NbH (Cmme)
functional: r2SCAN meta-GGA
magnetic moment per atom: 0.0 μB per atom

tetragonal LaPd₂Ga₂ (I4/mmm)
functional: r2SCAN meta-GGA
magnetic moment per atom: 0.0 μB per atom

tetragonal K₂MoCl₆ (I4/mmm)
functional: r²SCAN+rVV10
magnetic moment per atom: 0.0 μB per atom

NbOsB2 (Amm2)
functional: r2SCAN meta-GGA
magnetic moment per atom: 0.0 μB per atom

LaCd2SbO6 (R-3)
functional: r2SCAN meta-GGA
magnetic moment per atom: 0.0 μB per atom

V2GaN (P63/mmc)
functional: r2SCAN meta-GGA
magnetic moment per atom: 0.0 μB per atom

monoclinic B₂S₃ (Cm)
functional: r2SCAN meta-GGA
magnetic moment per atom: 0.0 μB per atom

hexagonal ThCuSn (P-6m2)
functional: GGA-PBEsol
magnetic moment per atom: 0.0 μB per atom